| formula | case | functional | remark | Si–F distance for the scissile bond (attacked to departing atom) [angstrom] | Si···N separation of the attacked centre and the guest molecule's N [angstrom] | d(N_molecule–H_transferred) [angstrom] | distance between the leaving F and the transferred H [angstrom] |
|---|---|---|---|---|---|---|---|
| fluorosilicate glass (SiOF) with 7% F (modelled as Si36F8O68) | reaction Si-F + NH3 → Si-NH2 + HF of one molecule with one Si-F bond, at one 1.58 Å bond picked as typical, with the attacked Si bonded to F at 1.58, O at 1.60, O at 1.61 and O at 1.61 Å, and the leaving F to 1 Si, with the molecule beside it, before it reacts | r2SCAN+rVV10 | the glass is a bond-switching model | 1.59 | 4.86 | 1.02 | 3.84 |